Simulation summary

| compound | symmetry | functional | hole effective mass in the heaviest direction [m0] | VB1–VB2 splitting at the VBM [eV] | closest approach in energy of the next band to the lowest conduction band in the vicinity of the CBM [eV] | closest approach in energy of the top valence band to the next lower band around the VBM [eV] | avg. intralayer hole eff. mass [m0] |
|---|---|---|---|---|---|---|---|
| TiGeO3 | No. 148 | r²SCAN+rVV10 | 0.90 | 2.43 | 0.11 | 2.07 | 0.54 |